DFT results

Compound; Method; Remark; Interlayer mass-transport rate per path, hopping mechanism, downward, at 25 °C [s⁻¹]; Interlayer mass-transport rate per path, hopping mechanism, downward, at 100 °C [s⁻¹]; Interlayer mass-transport rate per path, hopping mechanism, downward, at 250 °C [s⁻¹]; Interlayer mass-transport rate per path, hopping mechanism, downward, at 400 °C [s⁻¹]
isolated In adatom on Ir(111) at an A step (square microfacet); transition-state theory on RPBE with r²SCAN+rVV10's prefactor; "the same calculation in r2SCAN+rVV10 missed its lab check on barriers; only a scale, as the barrier is under 3 kT"; 9.6e+11; 9.6e+11; 9.6e+11; 9.6e+11
a single Cr adatom at a close-packed step of Pt(100); transition-state theory on RPBE with r²SCAN+rVV10's prefactor; the same calculation in r2SCAN+rVV10 missed its lab check on barriers; 0.00062; 0.95; 4100; 420000
single iron adatom at the B-type step edge, with its triangular microfacet, on rhodium (111); transition-state theory on r²SCAN+rVV10 with PBEsol's prefactor; "this method missed its lab check on barriers; the slab's magnetism may be an artefact"; 0.75; 250; 180000; 7.2e+06
single platinum adatom at the B-type step edge, with its triangular microfacet, on aluminum (111); transition-state theory on r²SCAN+rVV10; "this method missed its lab check on barriers; the adatom is metastable, as it's lower once it enters or rearranges the surface"; 0.26; 100; 95000; 4.1e+06